Computed values

- Ca₃HfO₈Sr₃ (C2/m): PBEsol (remark: doubtful) hole conductivity effective mass (directional harmonic mean) 1.139 m_0